| crystal | symmetry | method | distance to the next valence band [eV] |
|---|---|---|---|
| Cs4MgCdPb2 | C2/m | DFT (r2SCAN) | 0.12 |